We ran DFT (PBEsol) on orthorhombic Hf3TiS8 (space group Cmmm, No. 65) and found that its volumetric mass density is 6.245 g/cc, its mean NN distance is 2.560 Å, its unit-cell parameter a is 7.875 Å, its lattice constant b is 12.31 Å, its lattice constant c is 4.606 Å and its mean distance between the S site and its first-shell neighbors is 2.853 Å. We ran DFT (PBE) on rock-salt titanium nitride (-3% equibiaxial strain in (001)) and found that its volumetric mass density is 5.624 g/cc, its mean NN distance is 2.060 Å, its minimum distance from Ti to its nearest neighbors is 2.060 Å, its largest Ti–ligand distance in the first coordination shell is 2.152 Å and its perpendicular strain ε⊥ along the (001) normal is 1.355 %. In experiments on unstrained TiN (face-centred cubic, Fm-3m), the density is 5.4 g/cm³ (298 K).